When ordered Rb1.5K0.5Se [P-4m2] is calculated with PET-OMat-S (machine-learned potential), the Hill-averaged shear modulus GH is 6.66 GPa, the isotropic Young's modulus in the Voigt–Reuss–Hill (VRH) scheme is 17.33 GPa, the C11 is 22.37 GPa, the C12 is 11.68 GPa, the C13 is 8.93 GPa and the C33 is 25.99 GPa.
We ran HSE06+D3(BJ) on Bi1 I2 O2 Y1 [P4mm] ((001) in-plane biaxial strain of +1%) (remark: without LO-TO splitting) and found that its highest optical phonon frequency at Γ is 480 cm⁻¹.